DFT results

We ran derived from a search for surface states (r2SCAN+rVV10) on Mg2 Te3 Zn1 (Imm2) (remark: may differ on a face or cut of like energy) and found that its share of the crystal's semilocal gap that the face keeps is 100 %.

When Be1 Cd1 Se2 (P41212) is calculated with derived from a search for surface states (r2SCAN+rVV10), the share of the crystal's semilocal gap that the face keeps is 100 %.

We ran derived from a search for surface states (r2SCAN+rVV10) on O4 Po1 Te1 (C2/c) (remark: may differ on a face or cut of like energy) and found that its share of the crystal's semilocal gap that the face keeps is 99 %.

When Be2 Mg1 Te3 (Cc) is calculated with derived from a search for surface states (r2SCAN+rVV10) (remark: may differ on a face or cut of like energy), the share of the crystal's semilocal gap that the face keeps is 93 %.